DFT results

tetragonal Li4OBr2 (100) (I4/mmm, No. 139) (7.8 Å thick film) was studied in WC (remark: doubtful: it includes the strain energy of another functional's geometry), where its surface energy equals 0.38 J/m². A neutral O vacancy (6-fold site) in monoclinic sodium scandium chromium oxide (Na2ScCrO4) (P2/m, No. 10) (32 atoms per supercell) was studied in LDA+U, where its net spin moment of the cell equals 12 μB and its largest spin moment on one atom equals 3.411 μB. Within SOGGA11, a neutral Sr vacancy (next to 1 Au, 8 Sn and 5 Sr) in Sr5Au2Sn5 (C2/m) (36-atom cell) is found to have a density of states within about 0.4 eV of the Fermi level of 0.566 states/eV per atom. Within LDA, the (110) facet of monoclinic Y2Pd2Cu3 intermetallic (C2/m, No. 12) (7.7 Å thick film) (remark: doubtful: it includes the strain energy of another functional's geometry) is found to have a surface energy of 1.91 J/m².